Calculated properties

wurtzite ZnO alloyed with Mg at 16.7% of the cation sites (single-domain (0001) epitaxial film, +1% biaxial strain, alloy modeled by one Zn40Mg8O48 SQS) was studied in r2SCAN (remark: the same calculation in r2SCAN+rVV10 missed its lab check), where its d33,f (clamped film, out-of-plane) equals 7.87 pm/V.
Within PBE0-D3(BJ) on r2SCAN+rVV10 geometries, the reaction Hf-O + H2O → Hf-OH + H-O of one molecule with one Hf-O bond in HfSiO4 with an amorphous structure (one bond chosen for a low-lying TS, d(Hf–O) = 2.1 Å, ∠Hf–O–Hf = 97° and 108° from this bond, 5 O on the attacked Hf, 3 Hf on the leaving O) (remark: not checked against measurements; a learned potential made the glass; the search is unsure in glasses with a metal) is found to have an energy of the pre-reaction complex relative to the gas-phase molecule and the bare glass of -1.12 eV.
Within HSE06, Co on Si's site in GeSi3 (P-4m2) (an ordered alloy, on the 1c site with 4 Si neighbours at a mean 2.36 Å) (remark: this method missed its lab check on levels) is found to have a ZPL for capture of a valence-band hole (initial charge state -1) of 0.47 eV, a lattice relaxation energy for hole capture by the -1 charge state of 0.14 eV, a mean phonon energy ħω for hole capture at q = -1 of 27 meV, a lower bound to the Huang-Rhys S factor for hole capture at a centre in charge state -1 of 5.1, a classical barrier ΔEb for non-radiative hole capture in the -1 charge state of 0.20 eV and a PL band maximum ħω_max for radiative capture of a VBM hole in charge state -1 of 0.33 eV.
an O vacancy with added H near the interface of amorphous Al2O3 on β-Ga2O3(-201) (distance from interface 1 into the amorphous Al2O3: 1.1 Å) was studied in HISS (remark: one site in one model; a lower structure may be missing; the passivant doesn't stay bonded at the defect; a nearby site is lower; a lower state of another sort isn't counted; not checked against measurements), where its binding energy (positive if bound) relative to a free H atom (Fermi level at the VBM of β-Ga2O3) equals 6.16 eV and its binding energy (positive if bound) relative to a free H atom (Fermi level at mid-gap of β-Ga2O3) equals 3.48 eV.
An N atom (bonded to 2 C and Hf, and to Ga of the surface) of intact adsorbed HfCp(NMe2)3 on amorphous InGaZnO4 bearing 6.9 OH groups per square nanometer (surface coverage 0.86 nm⁻²) was studied in r2SCAN ΔSCF on r2SCAN+rVV10 geometries (remark: not checked against measurements; one small patch, and a learned potential made the glass; the surface is metastable, as it has a lower form), where its BE(N 1s) − BE(N 1s of N bound to 2 C and one Hf in gas-phase HfCp(NMe2)3) equals 0.29 eV, its initial-state term of the nitrogen 1s core-level shift (CLS), taking nitrogen bonded to 2 C and Hf in an isolated (C₅H₅)Hf[N(CH₃)₂]₃ molecule as zero equals 1.20 eV and its screening part of the nitrogen 1s core-level shift measured from N with 2 C and one Hf as bonded neighbours in CpHf(NMe2)3 vapour equals -0.91 eV.
An N atom (in C11H24N3Zr; bonded to 2 C and Zr; N-C 1.44 Å, N-Zr 2.08 Å) of reacted ZrCp(NMe2)3 (turned into C11H24N3Zr (with H from the slab, on O)) on amorphous SiO2 with 4.1 OH per nm² (coverage 0.69 per nm²) was studied in r2SCAN ΔSCF on r2SCAN+rVV10 geometries (remark: not checked against measurements; one small patch, and a learned potential made the glass; the surface is metastable, as it has a lower form; other products may be lower), where its N 1s core-level shift (CLS) referenced to N with 2 C and one Zr as bonded neighbors in an isolated ZrCp(NMe2)3 molecule equals -0.54 eV, its initial-state part of the N 1s shift (relative to N bonded to 2 C and Zr in gaseous ZrCp(NMe2)3) equals -0.01 eV and its final-state (screening) part of the N 1s shift (relative to N bonded to 2 C and Zr in gaseous ZrCp(NMe2)3) equals -0.53 eV.
Within rev-vdW-DF2, H atom transfer from adsorbed AlH2F to the Al-terminated Al3Ta(110) surface, leaving AlHF* (remark: this method puts whole depositions too far uphill) is found to have a reaction energy for separately adsorbed reactants and products of 0.66 eV.
Within r2SCAN+rVV10, a C atom (in C6H18HfN3; bonded to 3 H and N; one of 6 alike) of the adsorbed product of the step O-H* + HfCp(NMe2)3 → O-Hf(NMe2)3* + CpH on hydroxylated monoclinic HfO2(-111), with 2.3 terminal OH and 2.3 bridging OH per nm² (coverage 0.76 per nm²) (remark: the product may have lower forms) is found to have a minimum bond distance r_min(C–H) of 1.09 Å, a d_max(C–H) of 1.10 Å, a bonded C–N distance of 1.45 Å and a height h above the top non-H atom of the adsorbate-free slab of 4.0 Å.
Mg and Ta co-doped wurtzite AlN (16.7% and 8.33% of cation sites, respectively) ((0001) film, +1% biaxial strain, Al36Mg8Ta4N48 SQS cell, homogeneous polarization switching via the h-BN-like structure) was studied in HSE06 on r2SCAN+rVV10 geometries, where its calculated bandgap energy (at the transition state) equals 1.5 eV.
An ordered monolayer of the thiol C10H5F17S (R-SH → RS* + ½ H2, R = 1H,1H,2H,2H-perfluorodecyl) on clean W(110) (surface density 3.54 molecules per nm², 1 in each cell) was studied in BEEF-vdW on rev-vdW-DF2 geometries (remark: not checked against measurements), where its grafting energy per molecule from the vapour onto the ungrafted surface (favourable when negative) equals -2.90 eV and its work function Φ of the uncoated substrate equals 5.06 eV.
Within HSE06, S on Si's site next to interstitial C in diamond cubic Si (Fd-3m) (net spin 1 μB at charge +1 and 0 μB at charge 0) (remark: the same atoms are lower as another defect; such energies were too low in their lab check) is found to have an Eem for electron capture at q = +1 (vertical, if radiative) of 0.86 eV, a vertical photoionization energy for electron emission from charge state 0 of 1.08 eV, a classical (Franck-Condon) emission energy for radiative hole capture at charge 0 of 0.06 eV and an E_abs for hole photoemission to the valence band from q = +1 (vertical) of 0.28 eV.
the dissociation of adsorbed COOH to adsorbed CO and OH on Sc/Si-terminated ScSi(010) (c < a < b setting) was studied in RPBE//rev-vdW-DF2 (remark: not checked against measurements; the program warned about an electronic state), where its reaction energy for separately adsorbed reactants and products equals -1.17 eV.
Within LC-ωPBE-D3(BJ)/SMD//B3LYP-D4, the breaking of the Ga-P bond in a cluster model of GaP, Ga(OH)2(H2O)-PH2, on reaction with HF in the aqueous phase (pathway with the entering group first bound to the metal, at 1 M etchant with 6 more explicit waters) (remark: this method missed its lab check; the metal has fewer neighbors than in many solids, so may react far more easily than its film; the metal may hold too few waters; ωB97M-V's barriers on metals are below measured ones) is found to have a Gibbs free energy barrier at 25 °C (largest rise from the reactants or any preceding minimum) of 56.6 kJ/mol and a log10 k (Eyring, per bond, k in s⁻¹, 25 °C, 1 M etchant) of 2.9.
surface-bound CH3C(CH3)NCCH2 on silicon-terminated NiSi2(111) was studied in r2SCAN+rVV10//rev-vdW-DF2 (remark: the same calculation in rev-vdW-DF2 missed its lab check), where its formation energy relative to CH4(g), NH3(g) and H2(g) equals 5.25 eV.
the metal-to-metal interface of bcc Mo(110) with an interfacial Si dose of 12.5 × 10¹⁴ at/cm² (written bottom/top, parallel close-packed rows) was studied in r2SCAN + Landauer transport (remark: this method missed its lab check on sharp joins of pure metals; an idealized interface; a lower structure may exist), where its area-specific resistance equals 1.52 fΩ m², its average electron reflection coefficient equals 63.8 % and its Landauer–Büttiker conductance per unit area equals 0.4187 ×10¹⁵ S/m².
the gas-phase reaction Rh(acac)(cod) → Rh(CH3)(cod) + CH3C(O)CHCO (acac: acetylacetonate, cod: 1,5-cyclooctadiene) was studied in RPBE//PBE0-D3(BJ) (remark: not checked against measurements), where its ΔH_298K of reaction equals 220.3 kJ/mol.
amorphous ZrSi2 (melt-quenched) was studied in PBEsol (remark: a learned potential made the glass), where its density equals 4.83 g cm⁻³ and its volume change from the Cmcm crystal with as many atoms (uncertain by 0.5 points or more) equals 3.5 %.
the reaction Co(iPr-dad)2(g) + Al(C2H5)3(g) → CoAl(s) + 9 C2H4(g) + 4 HCN(g) + 7/2 H2(g) (iPr-dad: 1,4-diisopropyl-1,4-diazabutadiene) was studied in ωB97M-V with measured sublimation enthalpies and rev-vdW-DF2's formation energy of the solid (remark: this method missed its lab check), where its reaction enthalpy at 298 K equals 10.43 eV.
trigonal In3Pd2 (P-3m1) (at the r2SCAN equilibrium geometry) was studied in r2SCAN + Boltzmann transport with a constant mean free path (remark: this method missed its lab check), where its apparent charge-carrier density from the modulus of the mean Hall constant at 295 K equals 2.56 ×10²² cm⁻³ and its Hall mobility per nm of mean free path at 295 K equals 1.65 cm²/Vs.
Within LAK on r2SCAN geometries, a Zn atom (bonded to 4 O; 2.88 Å from the defect) at interstitial H (charge -1; as a hydroxyl; nearest metals Zn at 2.4 Å, Zn at 2.6 Å, Zn at 2.7 Å, Zn at 2.7 Å and Zn at 2.9 Å) in amorphous indium zinc oxide with an atomic In:Zn ratio of 1:1 (remark: such values missed their lab check; a learned potential made the glass; it may ionize in a larger cell; metals trap two of the electrons, and in HSE06 such forms are almost never as stable as charge +1; includes a lasting rearrangement of the glass) is found to have a C_Q(⁶⁷Zn) of -16.3 MHz.
the surface reaction BH3* → BH2* + H* over Ru(0001) in the presence of 2.5 adsorbed acac groups per nm² (1.59 nm² cell, acac: acetylacetonate) was studied in optB88-vdW//rev-vdW-DF2 (remark: not checked against measurements), where its reaction energy for separately adsorbed reactants and products equals 0.26 eV.
Within PBEsol + Landauer transport, Ru substituting for Si at the (112)[1-10] symmetric tilt grain boundary in C11b MoSi2 (1.22 solute atoms per nm²) (remark: the same calculation in r2SCAN missed its lab check on pure metals' clean boundaries; may not be converged; sensitive to the cell, as the crystal has few channels) is found to have a solute-induced increase in specific grain boundary resistance of 24.8 fΩ m², an area-specific resistance of 38.5 fΩ m², an average electron reflection coefficient of 84.7 % and a Landauer–Büttiker conductance per unit area of 0.02200 ×10¹⁵ S/m².
Within rev-vdW-DF2, H atom transfer from adsorbed CH4 to the Si-terminated Mo3Si(110) surface, leaving CH3* (remark: this method missed its lab check; the barrier may be too low, as DFT didn't follow the whole path) is found to have an activation energy (Ea) relative to the adsorbed reactant state of 1.05 eV and a TS energy vs. gas-phase reactant of 0.91 eV.
Within ωB97X-D3(BJ), gaseous SiCl(NMe2)⁺ (doublet, cation of: chloro(dimethylamido)silicon) is found to have a distance between the silicon and chlorine atoms of 1.978 Å, a distance between the silicon and nitrogen atoms of 1.640 Å and a chlorine–silicon–nitrogen angle of 122 degrees.
Within harmonic transition-state theory on r2SCAN+rVV10//rev-vdW-DF2, the reaction CH3NC(CH3)NCH2* → CH3CNCH3* + CH2N* on Al-terminated θ-CuAl2(001) (remark: the same calculation in rev-vdW-DF2 missed its lab check on barriers) is found to have a log10 kf(200 °C) in s⁻¹ of 1.5, a log10 kf(300 °C) in s⁻¹ of 3.4, a log10 kf(400 °C) in s⁻¹ of 4.7, a log10 of the site-normalized backward rate constant in s⁻¹ at unit coverages, 300 °C of 3.5 and a log10 of the probability of reaction per surface impingement from the gas at 300 °C of 0.0.
Within ωB97M-V//ωB97X-D3(BJ), the gas-phase dissociation CF3CH2I⁻ → CF3CHI⁻ + H (parent molecule: 1,1,1-trifluoro-2-iodoethane) (remark: not checked against measurements) is found to have a dissociation energy at 0 K of 3.30 eV.
the gas-phase reaction Ru(C6H6)(chd) → Ru(chd) + C6H6 (chd: 1,3-cyclohexadiene) was studied in PBE0-D3(BJ), where its shortest Ru-C distance to the leaving ligand in the reactant equals 2.197 Å, its longest Ru-C(leaving ligand) distance in the reactant geometry equals 2.226 Å, its Σ(Wiberg-Mayer bond orders) to the leaving ligand equals 1.86, its net Bader charge on the leaving group in the reactant equals -0.21 e and its electronic bond dissociation energy without fragment relaxation equals 335 kJ/mol.
An O atom (bonded to 2 Ga and 1 Zn; 3.78 Å from the defect) at an O vacancy holding two H (charge +2; as one H on metal and a hydroxyl; the missing O was bonded to 1 Ga and 3 Zn; nearest metals Ga at 1.7 Å, Zn at 2.0 Å, Zn at 2.1 Å, Zn at 2.4 Å and Ga at 3.3 Å) in amorphous oxide with a metal composition of In:Ga:Zn = 1:3:6 was studied in r2SCAN (remark: not checked against measurements; a learned potential made the glass; includes a lasting rearrangement of the glass; without the cell's charged background, about 0.2 eV higher per unit of positive charge; with the core hole its sign may differ), where its initial-state contribution to the O 1s binding energy shift from the average over O atoms in the defect-free film equals -0.22 eV and its initial-state contribution to the O 1s binding energy shift, referenced to the same atom with no defect present equals 0.06 eV.
Within PBE0-D3(BJ) on r2SCAN+rVV10 geometries, one N2 molecule in Si46N32C26H28 model of a-SiCN:H at 21 at% H (most favorable site in one cell, center to nearest glass atom 2.57 Å before insertion, shortest contact after insertion 2.60 Å for N–H) (remark: not checked against measurements; the glass is a bond-switching model; for the intact gas, which may also react with the glass) is found to have an energy of solution from the gas phase (negative if energetically favourable) of -0.29 eV.
Within ωB97M-V//ωB97X-D3(BJ), the gas-phase dissociation ZrCl2(OMe)2 → ZrCl2(OMe) + OCH3 (remark: not checked against measurements) is found to have a bond dissociation energy at 0 K of 4.88 eV.
Within transition-state theory with Eckart tunneling on r2SCAN-D4//ωB97X-D3(BJ), the gas-phase reaction HfCpCl3 + cyclo[OSiH2OSiH2OSiH2OSiH2] → Hf(OSiH2OSiH2OSiH2OSiH2(cyclo[CHCHCHCHCH]))Cl3 (second reactant: a molecular model of a siloxane ring of four Si; surface modeled: silica) (remark: not checked against measurements; another of the model's groups binds in the highest saddle, which may lie too low) is found to have a log₁₀[k∞(100 °C)/(cm³ molec⁻¹ s⁻¹)] of -41.5, a log₁₀[k∞(200 °C)/(cm³ molec⁻¹ s⁻¹)] of -36.4, a log₁₀[k∞(300 °C)/(cm³ molec⁻¹ s⁻¹)] of -33.0 and a log₁₀[k∞(400 °C)/(cm³ molec⁻¹ s⁻¹)] of -30.5.
L10 CdPt (at the r2SCAN equilibrium geometry) was studied in HSE06, where its ballistic conductance per unit area across the (001) plane equals 0.773 ×10¹⁵ S/m², its ballistic conductance per unit area across the (100) plane equals 0.612 ×10¹⁵ S/m², its ballistic conductance per unit area across the (110) plane equals 0.548 ×10¹⁵ S/m², its ballistic conductance per unit area across the (101) plane equals 0.638 ×10¹⁵ S/m² and its ballistic conductance per unit area across the (111) plane equals 0.602 ×10¹⁵ S/m².